a-Si3N4 with 4.3 F/nm² and 4.3 NH/nm², reaction HfCp(NMe2)3 → Hf(C5H5)(NMe2)2* + NMe2* (opening one of the surface's Si-N bonds; HfCp(NMe2)3 = (cyclopentadienyl)tris(dimethylamido)hafnium), 1.16 nm² cell, gas at 10 Pa
functional: transition-state theory on r²SCAN+rVV10
remark: this method missed its lab check on sticking probabilities; a higher saddle may lie on the way; crowded by its periodic images; its edge-sharing tetrahedra may be unusually reactive; one patch of a glass that a learned potential made; the adsorbed molecule has a nearly broken bond; the product can fall back, so it assumes a further step that takes 1 s; the saddle covers only part of the step; the slab has a lower form; with estimated vibrations
log10 of the site-normalized net reaction rate in s⁻¹ at 150 °C, with competing channels neglected: -6.9
log10 of the site-normalized net reaction rate in s⁻¹ at 250 °C, with competing channels neglected: -9.2
log10 of the site-normalized net reaction rate in s⁻¹ at 350 °C, with competing channels neglected: -10.8
log10 of the site-normalized net reaction rate in s⁻¹ at 450 °C, with competing channels neglected: -11.9

native oxide of molybdenum, modeled as amorphous MoO3 with 4.1 OH per nm², reaction O-H* + HfCl4 → O-HfCl3* + HCl, 1.46 nm² cell, gas at 10 Pa
functional: transition-state theory on HSE06-D3(BJ)//r²SCAN+rVV10
remark: r2SCAN+rVV10 missed its lab check on sticking probabilities; one patch of a glass that a learned potential made
log10 of the site-normalized net reaction rate in s⁻¹ at 150 °C, with competing channels neglected: 4.0
log10 of the site-normalized net reaction rate in s⁻¹ at 250 °C, with competing channels neglected: 3.7
log10 of the site-normalized net reaction rate in s⁻¹ at 350 °C, with competing channels neglected: 3.3
log10 of the site-normalized net reaction rate in s⁻¹ at 450 °C, with competing channels neglected: 2.9

4H-SiC(0001), with one OH on each top Si atom, reaction OH* + aniline → NHPh* + H2O, 0.98 nm² cell, gas at 10 Pa
functional: transition-state theory on rev-vdW-DF2//r²SCAN+rVV10
remark: this method missed its lab check on sticking probabilities; a higher saddle may lie on the way; an unconfirmed saddle; on the hexagonally stacked one of this polytype's two terraces; with estimated vibrations
log10 of the site-normalized net reaction rate in s⁻¹ at 150 °C, with competing channels neglected: -33.2
log10 of the site-normalized net reaction rate in s⁻¹ at 250 °C, with competing channels neglected: -26.9
log10 of the site-normalized net reaction rate in s⁻¹ at 350 °C, with competing channels neglected: -22.6
log10 of the site-normalized net reaction rate in s⁻¹ at 450 °C, with competing channels neglected: -19.4

W (110), bare, reaction [S]* + Hf(OtBu)4 → OtBu* + [S]Hf(OtBu)3* (Hf(OtBu)4 = tetrakis(tert-butoxo)hafnium) at a full inhibitor layer of butanethiol (bound by BuSH → C4H9* + S* + ½ H2; 2.7 per nm²), less one molecule per cell,, 1.48 nm² cell, gas at 10 Pa
functional: transition-state theory on r²SCAN+rVV10
remark: not checked against measurements; from a constrained structure, not a true saddle; the product can fall back, so it assumes a further step that takes 1 s; the separated products may be too high; with estimated vibrations
log10 of the site-normalized net reaction rate in s⁻¹ at 150 °C, with competing channels neglected: -13.8
log10 of the site-normalized net reaction rate in s⁻¹ at 250 °C, with competing channels neglected: -15.4
log10 of the site-normalized net reaction rate in s⁻¹ at 350 °C, with competing channels neglected: -16.4

H-terminated Si(100)-(2×1), one H per surface dimer atom, reaction [C4H9O3P]H* + MoCl5 → [C4H9O3P]MoCl4* + HCl at a full inhibitor layer of butylphosphonic acid (bound by BuPO3H2 + H* → PC4H10O3* + H2; 5.1 per nm²), 1.18 nm² cell, gas at 10 Pa
functional: transition-state theory on r²SCAN+rVV10
remark: not checked against measurements; a chelated product may be lower; from a constrained structure, not a true saddle; its electronic state is in doubt; the separated products may be too high; the true top may be higher; with estimated vibrations
log10 of the site-normalized net reaction rate in s⁻¹ at 250 °C, with competing channels neglected: -14.6
log10 of the site-normalized net reaction rate in s⁻¹ at 400 °C, with competing channels neglected: -11.4
log10 of the site-normalized net reaction rate in s⁻¹ at 550 °C, with competing channels neglected: -9.3

a-HfO2 (6.7 OH/nm²), reaction O-H* + Hf(MeCp)2Me(OMe) → O-Hf(MeCp)2Me* + MeOH (Hf(MeCp)2Me(OMe) = methoxo(methyl)bis(methylcyclopentadienyl)hafnium) at a full inhibitor layer of bis(dimethylamino)dimethylsilane (bound by SiMe2(NMe2)2 + H* → SiC4H12N* + C2H7N; 1.7 per nm²), 1.19 nm² cell, gas at 10 Pa
functional: transition-state theory on optB88-vdW//r²SCAN+rVV10
remark: not checked against measurements; a product has no bond to the surface, and might desorb; a surface atom is drawn up, over an unknown barrier; from a constrained structure, not a true saddle; one patch of a glass that a learned potential made; with estimated vibrations
log10 of the site-normalized net reaction rate in s⁻¹ at 150 °C, with competing channels neglected: -15.7
log10 of the site-normalized net reaction rate in s⁻¹ at 250 °C, with competing channels neglected: -13.5
log10 of the site-normalized net reaction rate in s⁻¹ at 350 °C, with competing channels neglected: -12.0

clean (100)-oriented TiN surface, reaction BuNH2 → C4H10N* + H* (by N-H scission, with the H going to the surface's N; BuNH2 = butylamine), 1.16 nm² cell, gas at 10 Pa
functional: transition-state theory on r²SCAN+rVV10
remark: this method missed its lab check on sticking probabilities; the product can fall back, so it assumes a further step that takes 1 s
log10 of the site-normalized net reaction rate in s⁻¹ at 150 °C, with competing channels neglected: -10.5
log10 of the site-normalized net reaction rate in s⁻¹ at 250 °C, with competing channels neglected: -10.1
log10 of the site-normalized net reaction rate in s⁻¹ at 350 °C, with competing channels neglected: -10.6
log10 of the site-normalized net reaction rate in s⁻¹ at 450 °C, with competing channels neglected: -11.0

Ru (0001), bare, reaction Hf(NMe2)4 → Hf(NMe2)3* + NMe2* (Hf(NMe2)4 = tetrakis(dimethylamido)hafnium) at a full inhibitor layer of C6H6 (bound by C6H6 → C6H6*; 2.5 per nm²), less one molecule per cell,, 1.57 nm² cell, gas at 10 Pa
functional: transition-state theory on r²SCAN+rVV10
remark: not checked against measurements; the inhibitors move aside, over an unknown barrier; the product can fall back, so it assumes a further step that takes 1 s; with estimated vibrations
log10 of the site-normalized net reaction rate in s⁻¹ at 150 °C, with competing channels neglected: -5.2
log10 of the site-normalized net reaction rate in s⁻¹ at 250 °C, with competing channels neglected: -8.0
log10 of the site-normalized net reaction rate in s⁻¹ at 350 °C, with competing channels neglected: -9.9

Cu (111), bare, reaction HfCpCl3 → Hf(C5H5)Cl2* + Cl* (HfCpCl3 = trichloro(cyclopentadienyl)hafnium) at a full inhibitor layer of butanethiol (bound by BuSH → C4H9S* + ½ H2; 6.1 per nm²), 1.48 nm² cell, gas at 10 Pa
functional: transition-state theory on r²SCAN+rVV10
remark: not checked against measurements; a surface atom is drawn up, over an unknown barrier; from a constrained structure, not a true saddle; its electronic state is in doubt; the final products' energy is unknown; with estimated vibrations
log10 of the site-normalized net reaction rate in s⁻¹ at 150 °C, with competing channels neglected: -43.1
log10 of the site-normalized net reaction rate in s⁻¹ at 250 °C, with competing channels neglected: -35.1
log10 of the site-normalized net reaction rate in s⁻¹ at 350 °C, with competing channels neglected: -29.6

amorphous Al2O3 with 7.2 OH per nm², reaction O-H* + MoOCl4 → O-MoOCl3* + HCl at a full inhibitor layer of acetylacetone (enol) (bound by Hacac + OH* → C5H7O2* + H2O; 3.6 per nm²), 1.11 nm² cell, gas at 10 Pa
functional: transition-state theory on r²SCAN+rVV10
remark: not checked against measurements; a product has no bond to the surface, and might desorb; from a constrained structure, not a true saddle; one patch of a glass that a learned potential made; the adsorbed precursor is ionized, so this holds only at about one per cell; the slab has a lower form; with estimated vibrations
log10 of the site-normalized net reaction rate in s⁻¹ at 250 °C, with competing channels neglected: -12.0
log10 of the site-normalized net reaction rate in s⁻¹ at 400 °C, with competing channels neglected: -9.5
log10 of the site-normalized net reaction rate in s⁻¹ at 550 °C, with competing channels neglected: -7.8

a-SiO2 (4.1 OH/nm²), reaction O-H* + Hf(NMe2)4 → O-Hf(NMe2)3* + HNMe2 (Hf(NMe2)4 = tetrakis(dimethylamido)hafnium) at a full inhibitor layer of 1,3-diisopropylimidazol-2-ylidene (bound by IiPr + H* → C9H17N2*; 0.7 per nm²), 1.45 nm² cell, gas at 10 Pa
functional: transition-state theory on r²SCAN+rVV10
remark: not checked against measurements; from a constrained structure, not a true saddle; one patch of a glass that a learned potential made; the slab has a lower form; with estimated vibrations
log10 of the site-normalized net reaction rate in s⁻¹ at 150 °C, with competing channels neglected: 4.1
log10 of the site-normalized net reaction rate in s⁻¹ at 250 °C, with competing channels neglected: 4.1
log10 of the site-normalized net reaction rate in s⁻¹ at 350 °C, with competing channels neglected: 3.4

model native oxide of W: a-WO3, 4.1 OH nm⁻², reaction [C2H5O]* + MoO2Cl2 → Cl* + [C2H5O]MoO2Cl at a full inhibitor layer of ethanol (bound by EtOH + OH* → C2H5O* + H2O; 3.4 per nm²), 1.46 nm² cell, gas at 10 Pa
functional: transition-state theory on r²SCAN+rVV10
remark: not checked against measurements; from a constrained structure, not a true saddle; one patch of a glass that a learned potential made; the products lie above the transition state; with estimated vibrations
log10 of the site-normalized net reaction rate in s⁻¹ at 250 °C, with competing channels neglected: -13.2
log10 of the site-normalized net reaction rate in s⁻¹ at 400 °C, with competing channels neglected: -10.3
log10 of the site-normalized net reaction rate in s⁻¹ at 550 °C, with competing channels neglected: -8.4

Cu2O(100) with 5.6×10¹⁴ cm⁻² bridging OH (copper native oxide model), reaction C6H11O* + H2O → C6H12O + OH* at a full inhibitor layer of 3-hexyne (bound by hexyne + H* → C6H11*; 2.8 per nm²), 1.43 nm² cell, gas at 10 Pa
functional: transition-state theory on r²SCAN+rVV10
remark: this method missed its lab check on layers' densities and losses; the adsorbed and transition states count from slightly different forms of the surface; the reference surface relaxed to a lower form
log10 of the site-normalized net reaction rate in s⁻¹ at 150 °C, with competing channels neglected: -3.3
log10 of the site-normalized net reaction rate in s⁻¹ at 250 °C, with competing channels neglected: -2.5
log10 of the site-normalized net reaction rate in s⁻¹ at 350 °C, with competing channels neglected: -2.0
log10 of the site-normalized net reaction rate in s⁻¹ at 450 °C, with competing channels neglected: -1.7

Mo (110), bare, reaction [C5H7O2]* + Mo(PhEt)2 → [C5H7O2]Mo(PhEt)* + PhEt (Mo(PhEt)2 = bis(ethylbenzene)molybdenum) at a full inhibitor layer of acetylacetone (enol) (bound by Hacac → C5H7O2* + ½ H2; 3.3 per nm²), 1.54 nm² cell, gas at 10 Pa
functional: transition-state theory on rev-vdW-DF2//r²SCAN+rVV10
remark: not checked against measurements; from a constrained structure, not a true saddle; the true top may be higher; with estimated vibrations
log10 of the site-normalized net reaction rate in s⁻¹ at 150 °C, with competing channels neglected: -18.3
log10 of the site-normalized net reaction rate in s⁻¹ at 250 °C, with competing channels neglected: -14.5
log10 of the site-normalized net reaction rate in s⁻¹ at 350 °C, with competing channels neglected: -12.0

amorphous Si2N2O with 1.7 NH2, 3.4 OH and 3.4 NH per nm², reaction N-H* + Ge2H6 → N-GeH3* + GeH4, 1.18 nm² cell, gas at 10 Pa
functional: transition-state theory on optB88-vdW//r²SCAN+rVV10
remark: r2SCAN+rVV10 missed its lab check on sticking probabilities; a higher saddle may lie on the way; an approximate top, which may be no true saddle; its edge-sharing tetrahedra may be unusually reactive; one patch of a glass that a learned potential made; the slab has a lower form; with estimated vibrations
log10 of the site-normalized net reaction rate in s⁻¹ at 150 °C, with competing channels neglected: -13.5
log10 of the site-normalized net reaction rate in s⁻¹ at 250 °C, with competing channels neglected: -10.9
log10 of the site-normalized net reaction rate in s⁻¹ at 350 °C, with competing channels neglected: -9.2
log10 of the site-normalized net reaction rate in s⁻¹ at 450 °C, with competing channels neglected: -7.9

amorphous Ta2O5 with 4.7 OH per nm², reaction [C4H9S]* + Ru(EtCp)2 → EtCp* + [C4H9S]Ru(EtCp) (Ru(EtCp)2 = bis(ethylcyclopentadienyl)ruthenium) at a full inhibitor layer of butanethiol (bound by BuSH + OH* → C4H9S* + H2O; 3.1 per nm²), 1.27 nm² cell, gas at 10 Pa
functional: transition-state theory on r²SCAN+rVV10
remark: not checked against measurements; from a constrained structure, not a true saddle; one patch of a glass that a learned potential made; the separated products may be too high; the slab has a lower form; with estimated vibrations
log10 of the site-normalized net reaction rate in s⁻¹ at 150 °C, with competing channels neglected: -29.1
log10 of the site-normalized net reaction rate in s⁻¹ at 250 °C, with competing channels neglected: -24.0
log10 of the site-normalized net reaction rate in s⁻¹ at 350 °C, with competing channels neglected: -20.5